Calculations on Al3InN3As [R3m, No. 160] ((0001) biaxial strain, ε_∥ = +1.5%, ε_⊥ = 0) with vdW-DF2 yield an average DOS within approximately ±0.2 eV of the Fermi level of 0.113 states/eV per atom, an E(ε) − E(0) of 4.658 meV atom⁻¹ and a mean in-plane stress (negative in compression) of 3.268 GPa.

With optB88-vdW+U, we obtain for calcium silver arsenide (Ca4AgAs) [P2/m, No. 10] an average DOS within approximately ±0.2 eV of the Fermi level of 0.591 states/eV per atom.

Calculations on scandium zirconium tin nitride (ScZrSnN) [P-3m1, No. 164] (in the ScTiSnN lattice) with HSE12+SOC yield an average DOS within approximately ±0.2 eV of the Fermi level of 0.232 states/eV per atom.

With HISS, we obtain for α-Cr2Ti an average DOS within approximately ±0.2 eV of the Fermi level of 0.303 states/eV per atom.

Calculations on TiCuAl intermetallic [Immm, No. 71] (in the TiAuAl lattice) with AM05 yield an average DOS within approximately ±0.2 eV of the Fermi level of 0.942 states/eV per atom.

With LDA, we obtain for ZrTi2S4Se2 [P3m1, No. 156] an average DOS within approximately ±0.2 eV of the Fermi level of 0.258 states/eV per atom.

With MS2, we obtain for Hf2Pd3Ag intermetallic [P4mm, No. 99] (+1% axial strain in the [001] direction) an average DOS within approximately ±0.2 eV of the Fermi level of 0.377 states/eV per atom.

With SCAN, we obtain for ZrAl2 intermetallic [P6/mmm, No. 191] (-4.5% axial strain in the [1-100] direction) an average DOS within approximately ±0.2 eV of the Fermi level of 0.346 states/eV per atom, an average v_F of 6.875 10⁵ m/s and a σ_uniaxial (tensile > 0) of -9.618 GPa.

Calculations on CaCdBi intermetallic [I4/mmm, No. 139] with TPSS yield an average DOS within approximately ±0.2 eV of the Fermi level of 0.249 states/eV per atom.

Calculations on LaRhGe3 [I4mm] with rev-vdW-DF2 yield an average DOS within approximately ±0.2 eV of the Fermi level of 0.315 states/eV per atom.

Calculations on Sc6Ga2N [Fm-3m] with LDA yield an average DOS within approximately ±0.2 eV of the Fermi level of 0.718 states/eV per atom.

With HSE06, we obtain for Cu [Fm-3m, No. 225] (-1% axial strain in the [110] direction) an average DOS within approximately ±0.2 eV of the Fermi level of 0.223 states/eV per atom and an average v_F of 14.53 10⁵ m/s.

With WC, we obtain for lanthanum osmium silicide (LaOsSi3) [I4mm, No. 107] (-2% (001) biaxial strain) an average DOS within approximately ±0.2 eV of the Fermi level of 0.374 states/eV per atom.

Calculations on HfTaNbSi6 [P2] with GGA-PBEsol yield an average DOS within approximately ±0.2 eV of the Fermi level of 0.222 states/eV per atom, a modulus of rigidity (Hill average) of 139.3 GPa, a VRH Young's modulus of 331.0 GPa, a Poisson's ratio (Hill) of 0.188, an aggregate compressional wave velocity V_P of 6.836 km s⁻¹ and a polycrystalline transverse sound velocity of 4.236 km s⁻¹.

Calculations on FePd intermetallic [I41/amd, No. 141] (+1% (001) biaxial strain) with r2SCAN+SOC yield an average DOS within approximately ±0.2 eV of the Fermi level of 0.906 states/eV per atom, a highest spin moment of any atom of 3.230 μ_B and a maximum absolute site-resolved orbital moment m_orb of 0.047 μ_B. When unstrained FePd (CuAu type, P4/mmm) is measured, the ordered moment is 2.9 μB (for Fe, ordered state).

With LDA, we obtain for Pt5Ag intermetallic [Cmmm, No. 65] an average DOS within approximately ±0.2 eV of the Fermi level of 1.162 states/eV per atom.

With r²SCAN, we obtain for W2Co3Al intermetallic [Cmmm, No. 65] (-2.4% (001) biaxial strain) an average DOS within approximately ±0.2 eV of the Fermi level of 0.775 states/eV per atom, an E(ε) − E(0) of 22.04 meV atom⁻¹ and a mean in-plane stress (negative in compression) of -11.52 GPa.

Calculations on Y2Ga intermetallic [I4/mmm, No. 139] with r²SCAN yield an average DOS within approximately ±0.2 eV of the Fermi level of 0.785 states/eV per atom, an average v_F of 3.220 10⁵ m/s, a free-carrier plasma energy averaged over all directions of 3.352 eV, an ω_p (basal plane) of 3.793 eV, a Drude plasma energy ħω_p along the c axis of 2.221 eV and a ρ × λ (directional average) of 18.86 10⁻¹⁶ Ω m².

Calculations on TaNbV3 intermetallic [Cm, No. 8] (at 12 GPa) with r²SCAN yield an average DOS within approximately ±0.2 eV of the Fermi level of 1.387 states/eV per atom.

With LDA, we obtain for Tl2SrBa2AsP3 [Cm, No. 8] an average DOS within approximately ±0.2 eV of the Fermi level of 0.120 states/eV per atom.

Calculations on molybdenum phosphide (MoP2) [Cmc21, No. 36] (+2.25% shear, axes [001] and [010]) with r2SCAN+D3(BJ)-ATM yield an average DOS within approximately ±0.2 eV of the Fermi level of 0.159 states/eV per atom, an E(ε) − E(0) of 3.705 meV atom⁻¹ and a stress in shear of 3.614 GPa.

Calculations on LaCuTe [P-6m2] with r²SCAN yield an average DOS within approximately ±0.2 eV of the Fermi level of 0.214 states/eV per atom, a free-carrier plasma energy averaged over all directions of 1.753 eV, an ω_p (basal plane) of 1.854 eV, a Drude plasma energy ħω_p along the c axis of 1.532 eV, a ρ × λ (directional average) of 76.57 10⁻¹⁶ Ω m² and a basal-plane ρλ of 74.34 10⁻¹⁶ Ω m².

Calculations on lanthanum iron antimonide (La3FeSb) [P4mm, No. 99] with AM05 yield an average DOS within approximately ±0.2 eV of the Fermi level of 0.829 states/eV per atom.

Calculations on LaAuGa2 intermetallic [R-3m, No. 166] with AM05 yield an average DOS within approximately ±0.2 eV of the Fermi level of 0.477 states/eV per atom and an average v_F of 5.400 10⁵ m/s.